Computed values

Compound, System, Theory, Remark, Minimum energy thermochemically required for the reaction at 0 K [eV]
gas-phase dissociative ionization e⁻ + Hf(SiCl3)(NMe2)3 → Hf(NMe2)3 + SiCl3⁺ + 2 e⁻, -, r2SCAN-D4//ωB97X-D3(BJ), not checked against measurements, 11.31
the gas-phase ion-pair formation e⁻ + AsPhCl2 → AsCl2⁻ + Ph⁺ + e⁻, -, CCSD(T)//ωB97X-D3(BJ), not checked against measurements; a ground state's spin is unsure, 9.59
gas-phase ion-pair formation e⁻ + SiCl3(iPr-amd) → SiCl3⁻ + iPr-amd⁺ (rearranged) + e⁻, "iPr-amd: N,N'-diisopropylacetamidinato", PBE0-D3(BJ)//ωB97X-D3(BJ), not checked against measurements, 6.92
the gas-phase dissociative electron attachment e⁻ + Ta(vinyl)F4 → TaF4 + C2H3⁻, -, CCSD(T)//ωB97X-D3(BJ), not checked against measurements, 2.72
gas-phase dissociative electron attachment e⁻ + Te(NH2)(NHtBu) → Te(NHtBu)⁻ + NH2, -, PBE0-D3(BJ)//ωB97X-D3(BJ), not checked against measurements, 0.67
gas-phase ion-pair formation e⁻ + Zr(NMe2)3(OSiH3) → Zr(NMe2)2(OSiH3)⁺ + NMe2⁻ + e⁻, -, ωB97M-V//ωB97X-D3(BJ), not checked against measurements, 8.92
gas-phase dissociative ionization of W(CO)5(py) forming the W(CO)5⁺ ion and neutral pyridine plus 2 e⁻, py: pyridine, B2GP-PLYP-D3(BJ)//ωB97X-D3(BJ), not checked against measurements, 10.24
gas-phase dissociative electron attachment e⁻ + AlMe2(NC4H8) → AlMe2⁻ + NC4H8, ligand: pyrrolidino, PBE0-D3(BJ)//ωB97X-D3(BJ), not checked against measurements, 3.02
gas-phase ion-pair formation e⁻ + TeCl(OtBu) → Te(OtBu)⁺ + Cl⁻ + e⁻, -, B2GP-PLYP-D3(BJ)//ωB97X-D3(BJ), not checked against measurements, 7.01
the gas-phase dissociative electron attachment e⁻ + NiH(iPr-amd) → NiH⁻ + iPr-amd, "iPr-amd: N,N'-diisopropylacetamidinato", ωB97M-V//ωB97X-D3(BJ), not checked against measurements; a ground state's spin is unsure, 2.61
the gas-phase dissociative electron attachment e⁻ + MoF5(SH) → MoF4(SH)⁻ + F, -, CCSD(T)//ωB97X-D3(BJ), not checked against measurements; some of this molecule's thresholds have a large triples correction, 0.07
gas-phase dissociative electron attachment e⁻ + GeCl3(hfac) → GeCl2(hfac) + Cl⁻, hfac: hexafluoroacetylacetonato, ωB97M-V//ωB97X-D3(BJ), not checked against measurements, -0.61
gas-phase ion-pair formation e⁻ + AcOtBu → OtBu⁻ + CH3CO⁺ + e⁻, parent molecule: tert-butyl acetate, CCSD(T)//ωB97X-D3(BJ), not checked against measurements, 9.29
gas-phase CO⁺ formation via e⁻ + Mn(NH2)(CO)3 → Mn(NH2)(CO)2 + CO⁺ + 2e⁻, -, PBE0-D3(BJ)//ωB97X-D3(BJ), not checked against measurements; a ground state's spin is unsure, 15.00
gas-phase dissociative electron attachment e⁻ + Te(tBu)Cl → TeCl + tBu⁻, -, CCSD(T)//ωB97X-D3(BJ), not checked against measurements, 2.15
gas-phase dissociative electron attachment e⁻ + PMe2(tBu) → PMe(tBu)⁻ + CH3, -, CCSD(T)//ωB97X-D3(BJ), not checked against measurements, 2.26